Simulation summary

Within PET-MAD-S 1.6 (machine-learned potential), ZnGeN2 in R3m is found to have a bulk modulus of 160 GPa.
Within PET-OMat-S (machine-learned potential), monoclinic Be2Ge2P3Bi in C2, monoclinic is found to have a bulk modulus of 68 GPa.
Within HISS+SOC, tetragonal ZnAg2Br4 in I-4, tetragonal is found to have a bulk modulus of 11 GPa.
trigonal Y3AsBi2 in P-3m1, trigonal was studied in MACE-MPA-0 (machine-learned potential), where its bulk modulus equals 58 GPa.